Computed values

[DFT-PBEsol] 3C-SiC(111) Si face with a mixed CN/Sb (2:1) termination at a strain of −0.5% (remark: counted from the hydrogen-terminated face): induced surface stress Δσs = -5.28 N/m
[DFT-r2SCAN] Tl2UO4 (thallium(I) uranate) (Cmce): mass density = 8.88 g cm⁻³, energy relative to competing phases = 5 meV atom⁻¹, atomization energy per atom = 5.27 eV/atom
[DFT-r2SCAN] L12 Pt3Pb (Pm-3m): net magnetic moment μ = 0.00 Bohr magnetons per atom
[r2SCAN+rVV10] Ba2AuO2I (I4/mmm): heat of formation = -2.07 eV/atom
[our DFT code (PBEsol with a tuned U)] a hole in corundum In2O3 at strains of −1.5% and 0%: carrier self-trapping energy (Est) = 0.104 eV, energy barrier for hopping = 0.295 eV, vertical trap depth = 1.31 eV
[DFT-HSE06] defect chalcopyrite zinc gallium sulfide: calculated electronic band gap = 3.54 eV
[VASP (RPBE)] Ru(0001)-supported Rh3Pt overlayer (applied strain −2%, 200 °C, 10000 Pa): min. ΔEex with the 2nd layer = 0.28 eV, E_act for O + H = 1.18 eV, OH + H activation energy (Ea) = 0.78 eV, base-10 logarithm of the cleaning time in seconds = 0.37
[our DFT code (PBE, 216 sites) and PyCCE] singly negative NV centre in zinc-blende SiC with back-site tin, a lattice strain of (−0.7, −0.7, 0)% and a nuclear spin bath of 3% ¹³C and 2.1% ²⁹Si: isotropic part of the ¹³C hyperfine tensor at C1 = 81.7 MHz, number of nuclear memory qubits per defect = 0.550, T2* = 0.777 µs, Hahn-echo T2 = 1.26 ms